DFT results

* amorphous InGaZnO4 of low density (5.53 g/cm³), O atom (neighbours Ga at 1.82 Å (which has 4 O), Ga at 1.83 Å (4 O), In at 2.10 Å (5 O)), defect-free, quenched sample 8, 1 eV broadening, energy scale calibrated to ZnO's measured peak: LAK with a full core hole on r2SCAN geometries (remark: such values missed their lab check; a learned potential made the glass) rising-edge energy at 0.25 Mb in the O K-edge absorption spectrum 532.39 eV, centre of gravity of the oxygen K-edge X-ray absorption spectrum over 528–548 eV 538.98 eV, 1st peak energy in O K-XANES (of 2 peaks) 533.6 eV, energy of the 2nd of 2 maxima in the oxygen K-edge X-ray absorption spectrum 537.5 eV
* amorphous Ga-Zn oxide (Ga:Zn = 5:1), O atom (neighbours Ga at 1.87 Å (which has 4 O), Ga at 1.89 Å (4 O), Ga at 1.91 Å (4 O)), defect-free, quenched sample 6, 1 eV broadening, energy scale calibrated to ZnO's measured peak: LAK with a full core hole on r2SCAN geometries (remark: such values missed their lab check; a learned potential made the glass) rising-edge energy at 0.25 Mb in the O K-edge absorption spectrum 533.26 eV, centre of gravity of the oxygen K-edge X-ray absorption spectrum over 528–548 eV 538.67 eV, 1st peak energy in O K-XANES (of 3 peaks) 535.2 eV, energy of the 2nd of 3 maxima in the oxygen K-edge X-ray absorption spectrum 537.4 eV, energy of the 3rd of 3 peaks in the O K-edge XAS spectrum 542.0 eV
* amorphous In-Ga-Zn-O (In:Ga:Zn = 1:1:2), O atom (neighbours Ga at 1.94 Å (which has 4 O), Zn at 2.00 Å (4 O), Zn at 2.02 Å (3 O), Zn at 2.04 Å (4 O); 2.5 Å from the defect) at an O vacancy (charge 0; the missing O was bonded to 2 In and 2 Zn; nearest metals Zn at 1.6 Å, In at 1.9 Å, In at 2.4 Å, Zn at 2.6 Å and Ga at 3.3 Å), spectral broadening 1 eV, measured ZnO peak used as the energy calibration standard: r2SCAN with a full core hole (remark: such values missed their lab check; a learned potential made the glass) rising-edge energy at 0.25 Mb in the O K-edge absorption spectrum 532.45 eV, centre of gravity of the oxygen K-edge X-ray absorption spectrum over 528–548 eV 538.57 eV, 1st peak energy in O K-XANES (of 2 peaks) 534.5 eV, energy of the 2nd of 2 maxima in the oxygen K-edge X-ray absorption spectrum 544.8 eV
* a-In-Zn-O (cation ratio In:Zn = 5:1), O atom (of a hydroxyl; neighbours In at 2.13 Å (which has 6 O), In at 2.29 Å (5 O), In at 2.36 Å (6 O); H at 0.968 Å; 0.97 Å from the defect) at interstitial H (charge +1; as a hydroxyl; nearest metals In at 2.5 Å, In at 2.6 Å, In at 2.7 Å, In at 2.8 Å and In at 3.2 Å), spectral broadening 1 eV, measured ZnO peak used as the energy calibration standard: LAK with a full core hole on r2SCAN geometries (remark: such values missed their lab check; a learned potential made the glass) rising-edge energy at 0.25 Mb in the O K-edge absorption spectrum 533.09 eV, centre of gravity of the oxygen K-edge X-ray absorption spectrum over 528–548 eV 539.46 eV, 1st peak energy in O K-XANES (of 2 peaks) 535.2 eV, energy of the 2nd of 2 maxima in the oxygen K-edge X-ray absorption spectrum 541.5 eV
* amorphous In-Ga-Zn-O (In:Ga:Zn = 2:1:1), O atom (neighbours In at 2.08 Å (which has 6 O), In at 2.09 Å (6 O), In at 2.16 Å (6 O)), quenched sample no. 8, free of defects, convolved with a 1 eV broadening function, energies calibrated on the observed peak of ZnO: r2SCAN with a full core hole (remark: such values missed their lab check; a learned potential made the glass) rising-edge energy at 0.25 Mb in the O K-edge absorption spectrum 531.45 eV, centre of gravity of the oxygen K-edge X-ray absorption spectrum over 528–548 eV 538.07 eV, 1st peak energy in O K-XANES (of 2 peaks) 533.1 eV, energy of the 2nd of 2 maxima in the oxygen K-edge X-ray absorption spectrum 538.2 eV
* amorphous In-Ga-Zn oxide (In:Ga:Zn = 3:1:1), O atom (neighbours Ga at 1.89 Å (which has 4 O), In at 2.17 Å (6 O), In at 2.20 Å (6 O), In at 2.29 Å (5 O)), defect-free, quenched sample 6, 1 eV broadening, energy scale calibrated to ZnO's measured peak: r2SCAN with half a core hole (remark: such values missed their lab check; a learned potential made the glass) rising-edge energy at 0.25 Mb in the O K-edge absorption spectrum 531.59 eV, centre of gravity of the oxygen K-edge X-ray absorption spectrum over 528–548 eV 538.99 eV, 1st peak energy in O K-XANES (of 3 peaks) 533.7 eV, energy of the 2nd of 3 maxima in the oxygen K-edge X-ray absorption spectrum 538.1 eV, energy of the 3rd of 3 peaks in the O K-edge XAS spectrum 544.0 eV
* a-In-Ga-O (cation ratio In:Ga = 1:5), O atom (neighbours Ga at 1.78 Å (which has 4 O), Ga at 1.98 Å (5 O), In at 2.11 Å (6 O)), quenched sample no. 3, free of defects, convolved with a 1 eV broadening function, energies calibrated on the observed peak of ZnO: r2SCAN with a full core hole (remark: such values missed their lab check; a learned potential made the glass) rising-edge energy at 0.25 Mb in the O K-edge absorption spectrum 532.32 eV, centre of gravity of the oxygen K-edge X-ray absorption spectrum over 528–548 eV 538.82 eV, 1st peak energy in O K-XANES (of 4 peaks) 534.2 eV, energy of the 2nd of 4 maxima in the oxygen K-edge X-ray absorption spectrum 537.4 eV, energy of the 3rd of 4 peaks in the O K-edge XAS spectrum 540.9 eV, O K-edge XAS peak position (4th of 4 peaks) 544.5 eV
* amorphous In-Ga-Zn-O (In:Ga:Zn = 4:1:1), O atom (neighbours Zn at 2.00 Å (which has 4 O), In at 2.14 Å (5 O), In at 2.15 Å (5 O), In at 2.36 Å (6 O)), quenched sample no. 6, free of defects, convolved with a 1 eV broadening function, energies calibrated on the observed peak of ZnO: LAK with a full core hole on r2SCAN geometries (remark: such values missed their lab check; a learned potential made the glass) rising-edge energy at 0.25 Mb in the O K-edge absorption spectrum 531.76 eV, centre of gravity of the oxygen K-edge X-ray absorption spectrum over 528–548 eV 537.90 eV, 1st peak energy in O K-XANES (of 2 peaks) 534.1 eV, energy of the 2nd of 2 maxima in the oxygen K-edge X-ray absorption spectrum 537.8 eV
* a-Ga-Zn-O (cation ratio Ga:Zn = 1:2), O atom (neighbours Ga at 1.88 Å (which has 4 O), Zn at 1.98 Å (4 O), Zn at 2.00 Å (4 O), Zn at 2.04 Å (4 O)), quenched sample no. 6, free of defects, convolved with a 1 eV broadening function, energies calibrated on the observed peak of ZnO: r2SCAN with half a core hole (remark: such values missed their lab check; a learned potential made the glass) rising-edge energy at 0.25 Mb in the O K-edge absorption spectrum 533.05 eV, centre of gravity of the oxygen K-edge X-ray absorption spectrum over 528–548 eV 538.88 eV, 1st peak energy in O K-XANES (of 2 peaks) 537.2 eV, energy of the 2nd of 2 maxima in the oxygen K-edge X-ray absorption spectrum 546.5 eV
* amorphous In-Ga oxide (In:Ga = 1:2), O atom (neighbours Ga at 1.85 Å (which has 4 O), Ga at 1.89 Å (4 O), In at 2.45 Å (5 O)), defect-free, quenched sample 8, 1 eV broadening, energy scale calibrated to ZnO's measured peak: r2SCAN with a full core hole (remark: such values missed their lab check; a learned potential made the glass) rising-edge energy at 0.25 Mb in the O K-edge absorption spectrum 532.21 eV, centre of gravity of the oxygen K-edge X-ray absorption spectrum over 528–548 eV 538.40 eV, 1st peak energy in O K-XANES (of 3 peaks) 533.8 eV, energy of the 2nd of 3 maxima in the oxygen K-edge X-ray absorption spectrum 535.5 eV, energy of the 3rd of 3 peaks in the O K-edge XAS spectrum 542.8 eV
* a-Ga-Zn-O (cation ratio Ga:Zn = 2:1), O atom (of a hydroxyl; neighbours Ga at 1.91 Å (which has 5 O), Zn at 1.94 Å (4 O); H at 0.975 Å; 0.97 Å from the defect) at interstitial H (charge +1; as a hydroxyl; nearest metals Zn at 2.3 Å, Ga at 2.4 Å, Ga at 2.9 Å, Zn at 3.0 Å and Ga at 3.1 Å), spectral broadening 1 eV, measured ZnO peak used as the energy calibration standard: r2SCAN with a full core hole (remark: such values missed their lab check; a learned potential made the glass; includes a lasting rearrangement of the glass) rising-edge energy at 0.25 Mb in the O K-edge absorption spectrum 533.89 eV, centre of gravity of the oxygen K-edge X-ray absorption spectrum over 528–548 eV 539.69 eV, 1st peak energy in O K-XANES (of 2 peaks) 537.0 eV, energy of the 2nd of 2 maxima in the oxygen K-edge X-ray absorption spectrum 542.3 eV
* a-Ga-Zn-O (cation ratio Ga:Zn = 1:5), O atom (of a hydroxyl; neighbours Ga at 1.89 Å (which has 4 O), Zn at 1.96 Å (4 O); H at 0.988 Å; 0.99 Å from the defect) at interstitial H (charge +1; as a hydroxyl; nearest metals Ga at 2.3 Å, Zn at 2.6 Å, Ga at 2.7 Å, Zn at 2.9 Å and Zn at 3.1 Å), spectral broadening 1 eV, measured ZnO peak used as the energy calibration standard: r2SCAN with a full core hole (remark: such values missed their lab check; a learned potential made the glass) rising-edge energy at 0.25 Mb in the O K-edge absorption spectrum 533.88 eV, centre of gravity of the oxygen K-edge X-ray absorption spectrum over 528–548 eV 539.51 eV, X-ray energy at which the O K-edge absorption has its only peak 538.6 eV
* a-Ga-Zn-O (cation ratio Ga:Zn = 1:1), O atom (neighbours Ga at 1.86 Å (which has 4 O), Ga at 1.87 Å (4 O), Zn at 1.96 Å (4 O)), quenched sample no. 1, free of defects, convolved with a 1 eV broadening function, energies calibrated on the observed peak of ZnO: r2SCAN with half a core hole (remark: such values missed their lab check; a learned potential made the glass) rising-edge energy at 0.25 Mb in the O K-edge absorption spectrum 532.69 eV, centre of gravity of the oxygen K-edge X-ray absorption spectrum over 528–548 eV 538.92 eV, X-ray energy at which the O K-edge absorption has its only peak 536.0 eV
* a-In-Ga-O (cation ratio In:Ga = 2:1), O atom (neighbours Ga at 1.86 Å (which has 4 O), In at 2.10 Å (5 O), In at 2.14 Å (6 O)), quenched sample no. 8, free of defects, convolved with a 1 eV broadening function, energies calibrated on the observed peak of ZnO: r2SCAN with a full core hole (remark: such values missed their lab check; a learned potential made the glass) rising-edge energy at 0.25 Mb in the O K-edge absorption spectrum 531.96 eV, centre of gravity of the oxygen K-edge X-ray absorption spectrum over 528–548 eV 538.34 eV, 1st peak energy in O K-XANES (of 3 peaks) 534.1 eV, energy of the 2nd of 3 maxima in the oxygen K-edge X-ray absorption spectrum 538.4 eV, energy of the 3rd of 3 peaks in the O K-edge XAS spectrum 546.3 eV
* amorphous In-Ga-Zn-O (In:Ga:Zn = 1:4:1), O atom (neighbours Ga at 1.87 Å (which has 4 O), Ga at 2.04 Å (6 O), In at 2.08 Å (5 O)), quenched sample no. 2, free of defects, convolved with a 1 eV broadening function, energies calibrated on the observed peak of ZnO: r2SCAN with half a core hole (remark: such values missed their lab check; a learned potential made the glass) rising-edge energy at 0.25 Mb in the O K-edge absorption spectrum 531.97 eV, centre of gravity of the oxygen K-edge X-ray absorption spectrum over 528–548 eV 538.79 eV, 1st peak energy in O K-XANES (of 3 peaks) 535.4 eV, energy of the 2nd of 3 maxima in the oxygen K-edge X-ray absorption spectrum 539.3 eV, energy of the 3rd of 3 peaks in the O K-edge XAS spectrum 543.7 eV
* amorphous In-Ga-Zn oxide (In:Ga:Zn = 1:2:1), O atom (neighbours Ga at 1.88 Å (which has 4 O), In at 2.07 Å (4 O), Zn at 2.09 Å (4 O), Ga at 2.11 Å (5 O); 2.47 Å from the defect) at an O vacancy (charge +2; the missing O was bonded to 2 In, 1 Ga and 1 Zn; nearest metals Ga at 2.1 Å, In at 2.3 Å, Zn at 2.6 Å, In at 3.1 Å and Zn at 3.3 Å), 1 eV broadening, energy scale calibrated to ZnO's measured peak: LAK with a full core hole on r2SCAN geometries (remark: such values missed their lab check; a learned potential made the glass) rising-edge energy at 0.25 Mb in the O K-edge absorption spectrum 532.02 eV, centre of gravity of the oxygen K-edge X-ray absorption spectrum over 528–548 eV 538.59 eV, 1st peak energy in O K-XANES (of 3 peaks) 535.4 eV, energy of the 2nd of 3 maxima in the oxygen K-edge X-ray absorption spectrum 541.0 eV, energy of the 3rd of 3 peaks in the O K-edge XAS spectrum 545.5 eV